Calculated properties

| Compound | Symmetry | Theory | Remark | Energy relative to the composition-weighted average of Ru2ZnGe and Fe2ZnGe in their P4/mmm forms [meV/atom] |
|---|---|---|---|---|
| FeRu3Zn2Ge2 | I4mm, No. 107 | GGA-PBEsol | doubtful: it includes the strain energy of another functional's geometry | 0.611 |